DFT results

Compound & Symmetry & System & Theory & Remark & Result \\
\hline
HfO2 & P42/nmc & (100) surface, 5.4 Å film & PW91 & - & ionization energy 4.7 eV \\
Sb2InP3 & P-6m2 & - & r²SCAN+D3(BJ) & doubtful & density of electronic states g(E) within roughly 0.2 eV on either side of the Fermi level 0.318 states/eV per atom \\